Simulation summary

## Mn-Rh-Ir compound MnRhIr$_{4}$ (C2/m)
r²SCAN results
Mn-projected spin moment magnitude from a calculation with spin-orbit coupling: 3.51 μ_B

## In-Sn-Bi compound In$_{7}$Sn$_{3}$Bi$_{2}$ (P2/m)
r²SCAN results
imaginary part of the interband dielectric function at 3 eV: 8.0
imaginary part of the interband dielectric function at 5 eV: 1.7

## Pr$_{4}$O$_{4}$Se$_{3}$ (Amm2)
r²SCAN results
bulk/shear modulus ratio: 2.52
longitudinal sound velocity: 4.55 km/s
speed of sound (transverse waves): 2.32 km/s
average sound velocity: 2.60 km/s
characteristic Debye temperature Θ: 282 K
minimum lattice thermal conductivity: 0.68 W/(m K)

## MnSn$_{3}$S$_{6}$ (manganese tin sulfide) (P2$_{1}$/m)
r²SCAN results
average on-site plus induced spin moment μ$_{s}$ per Mn: 4.91 μ_B

## C$_{9}$H$_{6}$O$_{2}$ (P$\bar{1}$)
r2SCAN+rVV10 results
linear pressure coefficient of E$_{g}$: -141 meV/GPa
calculated band gap volume deformation potential: 1.66 eV
calculated logarithmic volume derivative of the minimum direct bandgap: 1.73 eV
modulus of hydrostatic compression: 11.8 GPa

## GdS$_{2}$Br$_{2}$ (P$\bar{1}$)
r2SCAN+rVV10 results
energy above the convex hull: 66 meV/atom
energy of cohesion: 4.15 eV/atom
calculated density: 3.97 g/cm³

## IrGe$_{2}$ (iridium germanide) (I4/mcm)
r²SCAN results
imaginary part of the interband dielectric function at 0.5 eV: 35
imaginary part of the interband dielectric function at 0.75 eV: 20
imaginary part of the interband dielectric function at 1 eV: 17
imaginary part of the interband dielectric function at 1.25 eV: 18
imaginary part of the interband dielectric function at 1.5 eV: 22
imaginary part of the interband dielectric function at 2 eV: 16

## Sr$_{6}$Sb$_{2}$PS (P2$_{1}$/c)
r2SCAN+rVV10 results
E$_{form}$: -1.40 eV/atom

## Sr-Zn-Al compound SrZnAl (P$\bar{6}$m2)
r²SCAN results
distance between the nearest zinc and aluminum atoms: 2.67 angstrom
distance between the nearest strontium and zinc atoms: 3.39 angstrom

## Y$_{5}$GeS$_{5}$ (C2/m)
r²SCAN results
bulk modulus K: 74 GPa

## NiB$_{4}$ (nickel boride) (Cm)
r²SCAN results
unscreened intraband plasma energy: 2.43 eV
smallest principal value of unscreened ħω_p: 2.12 eV
first (lowest) plasmon energy: 23.60 eV
interband absorption onset energy: 0.35 eV
solar absorptance of an opaque sample: 56 %
fraction of daylight transmitted by a 10-nm-thick film: 39 %

## Na$_{2}$AmF$_{6}$ (sodium americium fluoride) (P$\bar{1}$)
r²SCAN results
E$_{form}$: -3.34 eV/atom